At the r²SCAN level, rhombohedral MgY2HfO6 (magnesium yttrium hafnium oxide) [R-3, No. 148] shows a bulk modulus B of 120 GPa. At the HISS level, tetragonal Ti4Ni4In2BiSb [I-4, No. 82] shows a bulk modulus B of 142 GPa. At the PET-OMAD-S (machine-learned potential) level, Cu2SiO3 [Cmc21] (remark: doubtful) shows a bulk modulus B of 57 GPa. At the PET-MAD-S 1.6 (machine-learned potential) level, Cs5AgCl4 [I4/mmm] shows a bulk modulus B of 13 GPa. According to HSE, hexagonal Ti4ZnInC2 (titanium zinc indium carbide) [P-6m2, No. 187] has a bulk modulus B of 138 GPa. According to SevenNet-0 (machine-learned potential), tetragonal Ca4PBiO [I4mm, No. 107] has a bulk modulus B of 48 GPa. According to HSE, monoclinic Sc4HfZrN4 (scandium hafnium zirconium nitride) [C2/m, No. 12] has a bulk modulus B of 169 GPa. According to GGA-PBEsol, Ir2Rh2Cu [Cm] has a bulk modulus B of 303 GPa. At the PET-OMAD-S (machine-learned potential) level, Si2GeSn [P-4m2] shows a bulk modulus B of 66 GPa. At the PET-MAD-S 1.6 (machine-learned potential) level, Sr2Mg2Zn2Si3Ge [C2] shows a bulk modulus B of 57 GPa. At the PET-OMat-S (machine-learned potential) level, monoclinic yttrium niobate (YNbO4) [P2/c, No. 13] shows a bulk modulus B of 142 GPa. According to SevenNet-l3i5 (machine-learned potential), tetragonal Hf2RuN3 (hafnium ruthenium nitride) [I4/mmm, No. 139] has a bulk modulus B of 309 GPa. According to PET-OMat-S (machine-learned potential), orthorhombic MgPb2S3 (magnesium lead sulfide) [Immm, No. 71] has a bulk modulus B of 55 GPa. According to PET-OMAD-S (machine-learned potential), Sc2YN3 [P-3m1] has a bulk modulus B of 187 GPa. According to GGA-PBEsol, hexagonal BaAgSn intermetallic [P-6m2, No. 187] has a bulk modulus B of 37 GPa. According to PET-MAD-S 1.6 (machine-learned potential), rhombohedral BaPdHgIn intermetallic [R3m, No. 160] has a bulk modulus B of 48 GPa. According to GGA-PBEsol, hexagonal TiNbGeC [P6_3mc, No. 186] has a bulk modulus B of 187 GPa. According to PET-OMat-S (machine-learned potential), orthorhombic KAlH2 (potassium aluminum hydride) [Cmcm, No. 63] has a bulk modulus B of 18 GPa. According to PET-OMAD-S (machine-learned potential), monoclinic AgGeSiP3 [Cm, No. 8] has a bulk modulus B of 85 GPa. According to GGA-PBEsol, tetragonal RhCu intermetallic [P4mm, No. 99] has a bulk modulus B of 218 GPa. According to PET-OMat-S (machine-learned potential), Ta4Pd5Au [Cmmm] has a bulk modulus B of 180 GPa. At the GGA-PBEsol level, hexagonal Ba2AgAuSb2 (barium silver gold antimonide) [P-6m2, No. 187] shows a bulk modulus B of 49 GPa. At the GGA-PBEsol level, AuAsS [Pnma] shows a bulk modulus B of 69 GPa. According to MACE-MPA-0 (machine-learned potential), tetragonal Ir2Ni2GeSi [P4mm, No. 99] has a bulk modulus B of 222 GPa.